With PBEsol, we obtain for a neutral Sb vacancy (site 1 of 2) in Mg3Sb2P4 (space group P-43m) (36-atom cell) a density of electronic states g(E) within roughly 0.4 eV on either side of the Fermi level of 0.226 states/eV per atom.
With PW91, we obtain for a film, in (100) orientation, of tungsten monophosphide (about 9 Å thick, with C for the outermost P) a calculated electronic band gap of 0.00 eV.
Calculations on a Pt-on-Ag substitution (PtAg) (site 3 of 4) in AuAg₉In₂ (space group P4/mmm, no. 123) (5.56% Pt) with PBEsol (remark: doubtful) yield a density of electronic states g(E) within roughly 0.4 eV on either side of the Fermi level of 0.277 states/eV per atom.
With PBEsol, we obtain for C substituting for N (site 4 of 4) in In3Al2GaN6 (space group Cm) (1 in 24) (remark: doubtful: the moment doesn't fit the electron count, so bands are partly filled on this k-mesh) a net spin magnetic moment per cell of 0.784 μ_B and a largest atomic spin magnetic moment of 0.188 μ_B.
With PET-OMAD-S (machine-learned potential), we obtain for Hf4ZrC5 (space group C2/m) a GH of 153.9 GPa, a Young's modulus (Voigt–Reuss–Hill average) of 375.6 GPa, a νH of 0.220, a vL (polycrystal) of 6.069 km s⁻¹, a polycrystalline shear wave velocity of 3.637 km s⁻¹ and an elastic Debye temperature θD of 518.3 K.
Calculations on the (001) surface of Co (space group Fm-3m) (15.6 Å film) with LDA yield a magnetization M of 1.60 Bohr magnetons per atom.
Calculations on MgBiSbO₆ (space group P4₂nm, no. 102) with LDA (remark: doubtful: it includes the strain energy of another functional's geometry) yield an enthalpy of formation of -1.90 eV atom⁻¹.
With RPBE+D3, we obtain for a sheet of Al2PCl (space group Pmn21) (2 layers) an E_vac − E_CBM of 5.29 eV.
With LDA, we obtain for a N-on-O substitution (NO) (next to 3 Mg and 3 Zn) in MgZnO₂ (space group R3̄m, no. 166) (1 in 16) a largest atomic spin magnetic moment of 0.534 μ_B.
With LDA, we obtain for BaNbO₃ (space group P6₃/mmc, no. 194) a density of electronic states g(E) within roughly 0.4 eV on either side of the Fermi level of 0.220 states/eV per atom.
With PBE, we obtain for AlGaPAs (space group Cm, no. 8) a largest normal-mode wavenumber at the simulation cell's Brillouin-zone center of 404.5 cm⁻¹ and an alloy formation enthalpy from the P3m1 parent compounds Ga₂PAs and Al₂PAs of 6.006 meV per atom.
With r²SCAN, we obtain for the (0 0 1) LaMnSi₂ surface (space group Cmcm, no. 63) (8.1 Å film) (remark: doubtful: it includes the strain energy of another functional's geometry) a specific surface energy of 1.27 J/m2.
Calculations on the (1 1 0) TaNbWC₃ surface (space group I4mm, no. 107) (4.4 Å film) with LDA yield a mean nearest-neighbour distance of 2.093 Å, a slab thickness d between the centres of the outermost atoms of 2.285 Å and a minimum distance between any two atoms of 2.047 Å.
Calculations on neutral antisite W on the Nb sublattice (WNb) in NbWMo (space group P3m1, no. 156) (27-atom cell) with r²SCAN yield a mean outward relaxation of the nearest neighbours around the defect of -0.017 Å and a largest host-atom relaxation distance of 0.022 Å.
Calculations on Al₂AsSb (space group P3m1, no. 156) with HSE06@PBE yield a calculated maximum gap around the Fermi energy of 1.056 eV and a calculated HOMO-LUMO energy gap ΔEHL of 1.056 eV.
With LDA, we obtain for a freestanding sheet of tungsten sulfide selenide a largest normal-mode wavenumber at the simulation cell's Brillouin-zone center of 415.8 cm⁻¹.